Simulation summary

crystal, case, method, remark, result
reaction Nb(CH3)3Cl2* + H* -> Nb(CH3)3Cl* + HCl* on silicon-terminated NbSi2(10-12) precovered with 9.8 H/nm², supercell area of 1.53 nm², harmonic transition-state theory on optB88-vdW//rev-vdW-DF2, "the same calculation in rev-vdW-DF2 missed its lab check on clean surfaces' barriers; the layer rearranges into a higher form than its reference, and a lower one may exist; the barrier may be too low, as DFT didn't follow the whole path; DFT didn't follow the whole path; may be too fast, as any rise to the separated fragments isn't counted", "log10 of the forward rate coefficient in s⁻¹ per surface site at 200 °C, for unit coverages of the reactants -4.4; log10 of the forward rate coefficient in s⁻¹ per surface site at 300 °C, for unit coverages of the reactants -1.2; log10 of the forward rate coefficient in s⁻¹ per surface site at 400 °C, for unit coverages of the reactants 1.0"
reaction Ir(CH2CHCHCH2)(Cp)* → Ir(cyclo[CCHCHCHCH])(CH2CHCHCH2)* + H* on Ir(211) precovered with 1.6 (Cp) per nm², supercell area of 1.82 nm², harmonic transition-state theory on rev-vdW-DF2, "this method missed its lab check on clean surfaces' barriers; the barrier may be too high, as the path starts above the reactants' lowest state; may be too fast, as any rise to the separated fragments isn't counted", "log10 of the forward rate constant in s⁻¹ at 200 °C 4.9; log10 of the forward rate constant in s⁻¹ at 300 °C 6.1; log10 of the forward rate constant in s⁻¹ at 400 °C 7.0; log10 of the reactive sticking probability at 300 °C, assuming no blocking by the layer 0.0"
ring-opening step cyclo[CCCHCHCCHCHCH]* -> CHCHCCCHCHCCH* on the Rh(100) surface, -, harmonic transition-state theory on RPBE//rev-vdW-DF2, -, log10 of the forward rate constant in s⁻¹ at 200 °C 4.3; log10 of the forward rate constant in s⁻¹ at 300 °C 6.0; log10 of the forward rate constant in s⁻¹ at 400 °C 7.2; log10 of the reverse rate constant in s⁻¹ at 300 °C -5.5
the reaction Ru(acac)2(CO)2* → Ru(CH3C(O)CHC(CH2)O)(acac)(CO)2* + H* on Ru(0001) precovered with 5.0 CH3 per nm², "1.59 nm² cell, acac: acetylacetonate", harmonic transition-state theory on optB88-vdW//rev-vdW-DF2, "the same calculation in rev-vdW-DF2 missed its lab check on clean surfaces' barriers; may be too fast, as any rise to the separated fragments isn't counted", log10 of the forward rate constant in s⁻¹ at 200 °C 10.7; log10 of the forward rate constant in s⁻¹ at 300 °C 11.1; log10 of the forward rate constant in s⁻¹ at 400 °C 11.3
step MoF6* + Si* → MoF5* + SiF* on Mo(321) with a preadsorbed Si coverage of 5.4 nm⁻², supercell area of 1.11 nm², harmonic transition-state theory on r2SCAN+rVV10//rev-vdW-DF2, "the same calculation in rev-vdW-DF2 missed its lab check on clean surfaces' barriers; the barrier may be too low, as DFT didn't follow the whole path; DFT didn't follow the whole path; may be too fast, as any rise to the separated fragments isn't counted", "log10 of the forward rate coefficient in s⁻¹ per surface site at 200 °C, for unit coverages of the reactants 7.2; log10 of the forward rate coefficient in s⁻¹ per surface site at 300 °C, for unit coverages of the reactants 8.2; log10 of the forward rate coefficient in s⁻¹ per surface site at 400 °C, for unit coverages of the reactants 8.9"
the reaction Hf(CH3O)* + H* → Hf* + CH3OH* on Hf/N-terminated HfN(100), -, harmonic transition-state theory on RPBE//rev-vdW-DF2, "the saddle is only one stage's, and another may be higher; DFT didn't follow the whole path", "log10 of the forward rate coefficient in s⁻¹ per surface site at 200 °C, for unit coverages of the reactants -16.3; log10 of the forward rate coefficient in s⁻¹ per surface site at 300 °C, for unit coverages of the reactants -11.2; log10 of the forward rate coefficient in s⁻¹ per surface site at 400 °C, for unit coverages of the reactants -7.7; 300 °C reverse rate constant per site at unit coverages, log10(k/s⁻¹) 9.0"
reaction SiH3CH3* → CH3* + SiH3* on Si-terminated NiSi2(111) precovered with 5.2 CH3 per nm², supercell area of 1.15 nm², harmonic transition-state theory on r2SCAN+rVV10//rev-vdW-DF2, the same calculation in rev-vdW-DF2 missed its lab check on clean surfaces' barriers, "log10 of the forward rate constant in s⁻¹ at 200 °C -8.0; log10 of the forward rate constant in s⁻¹ at 300 °C -4.7; log10 of the forward rate constant in s⁻¹ at 400 °C -2.3; 300 °C reverse rate constant per site at unit coverages, log10(k/s⁻¹) -8.3; log10 of the reactive sticking probability at 300 °C, assuming no blocking by the layer -17.3"
SiCl2N(CH3)2* fragmentation step giving N(CH3)2* + SiCl2* on a CoSi2(110) slab with an Co/Si mixed termination, -, harmonic transition-state theory on RPBE//rev-vdW-DF2, -, "log10 of the forward rate constant in s⁻¹ at 200 °C 5.9; log10 of the forward rate constant in s⁻¹ at 300 °C 7.2; log10 of the forward rate constant in s⁻¹ at 400 °C 8.1; 300 °C reverse rate constant per site at unit coverages, log10(k/s⁻¹) 6.0"